First-principles data

formula; space group; functional; remark; result
LaTiP2; R-3m; GGA-PBEsol; -; "DOS within ~0.2 eV of EF 0.541 states/eV per atom; average Fermi velocity 4.223 10⁵ m/s"
Zr2TiMo3N6; P312; HSE06; -; ΔHf -0.9 eV atom⁻¹
Na2LiInCl6; R3; r²SCAN; -; effective mass of electrons 0.89 m0
SrAuP; P-6m2; vdW-DF-cx; doubtful: it includes the strain energy of another functional's geometry; ΔHf -0.9 eV atom⁻¹